r²SCAN predicts that LiSr2RuN4 (lithium strontium ruthenium nitride) (P21/m, #11) has an energy separation to the next valence band of the same spin of 0.00 eV.
r2SCAN+rVV10 predicts that S4Se2Ta2W (P3m1, #156) has a theoretical band gap of 0.00 eV.
r²SCAN gives Ba2H2O34PdS10 (P-1, #2) a bulk modulus B0 of 27 GPa.
r2SCAN+rVV10 gives C4Eu8I9N7 (P3m1, #156) a magnetization M of 2.00 μ_B/atom.
r2SCAN+rVV10 predicts that Cs2Ag2SnTe4 (cesium silver tin telluride) (Fmm2, #42) has a mh* along a of 0.35 m_e, a hole mass parallel to the c-axis of 1.3 m_e and a hole effective mass along the b axis of 2.0 m_e.
r²SCAN gives NiPd4 (I4/mmm) a Drude plasma frequency of 6.17 eV, a root-mean-square Fermi velocity of 4.77 ×10⁵ m/s, a resistivity–mean free path product (ρλ) of 7.68 ×10⁻¹⁶ Ω m², a minimum plasma energy ħω_p of 5.42 eV, a maximum Drude plasma frequency of 6.51 eV and a ρλ product along the best axis of 6.63 ×10⁻¹⁶ Ω m².
HSE gives RbK2AgO (rubidium potassium silver oxide) (P4/mmm, #123) a theoretical Eg^dir of 1.27 eV and a theoretical Eg (with SOC) of 1.15 eV.
r²SCAN predicts that Ca2Pd7InP3 (I-4m2) has a width of the hyperbolic region of 0.04 eV and an avg. Im ε_inter for λ from 800 to 2500 nm of 34.